r2SCAN gives orthorhombic zirconium ruthenium germanide (ZrRuGe) (Ima2) a Ge 4p PDOS per atom integrated over occupied states of 2.9 and an occupied Ge 4p band center relative to the Fermi level of -3.53 eV.
r²SCAN with spin–orbit coupling predicts that monoclinic Al2Br8Ge (C2/m) has a valence-band spin splitting of 0.00 meV, a valence-band spin-splitting coefficient α of 0.00 eV Å, a SOC-induced conduction-band spin splitting of 0.00 meV and a conduction band spin splitting parameter α_c of 0.00 eV Å.
r²SCAN+rVV10 predicts that monoclinic C10H15N5O4 (P2_1) has a calculated electronic band gap of 3.48 eV.
r²SCAN+rVV10 shifted to the HSE06 gap gives C10H9NO6Zn (P-1) a n(0) of 1.74, a high-frequency dielectric constant ε_∞ of 3.01, an optical constant n at 589 nm of 1.77, a birefringence in the long-wavelength limit of 0.343, a Δn at 589 nm of 0.383 and an Abbe no. of 25.
r2SCAN predicts that BaCu2Si2 (Cmcm) has a V_zz at the Ba nucleus of 6.66 ×10²¹ V/m², a quadrupole asymmetry parameter for barium of 0.70, a Ba quadrupolar coupling constant C_Q (absolute value) of 38.0 MHz, a maximum barium nuclear quadrupole resonance (NQR) frequency of 20.5 MHz, a V_zz at the Cu nucleus of -2.92 ×10²¹ V/m² and a quadrupole asymmetry parameter for copper of 0.31.
r2SCAN gives orthorhombic Y6Pd5Zn intermetallic (Cmmm) a colour parameter L* of 73, an a* value of 3, a CIELAB b* of 17 and a colour coordinate C* (CIELAB) of 17.
r²SCAN+U gives tetragonal copper tin oxide (Cu3SnO4) (I-42m) a distance between the nearest tin and oxygen atoms of 1.97 Å and a distance between the nearest copper and oxygen atoms of 2.00 Å.
r2SCAN gives tetragonal strontium silver gallium germanide (Sr2Ag3GaGe4) (P-4m2) a reflectivity at 450 nm of 49 %, a reflectivity at 550 nm of 51 %, a reflectivity at 633 nm of 50 % and a reflectivity at 650 nm of 50 %.